Computed values

1. CsRb3Cu2As2 (Pm): PBEsol shear modulus (VRH average) 7.59 GPa, E_Hill 20.15 GPa, ν_H 0.328
2. HgIn₄P₄S (R3m), As_S, 1/4 substitution: r2SCAN lattice constant a 4.173 Å, cell length c 51.54 Å, ⟨d_NN⟩ (dopant site, 4-fold coordination) 2.590 Å, ΔV/V (per-atom volumes) 0.382 %
3. Ca2Pt3CuAl4 (P-4m2), neutral Pt vacancy (4-fold site), 30-atom cell: r2SCAN+SOC D(E) averaged from about 0.4 eV below to about 0.4 eV above E_F 0.435 states/eV per atom
4. RhCo4Pt3 (C2/m), (010) surface, 6.6 Å film: WC D(E) averaged from about 0.2 eV below to about 0.2 eV above E_F 1.321 states/eV per atom, near-E_F spin polarization -50.79 %, largest local magnetic moment (spin contribution) 2.105 Bohr magnetons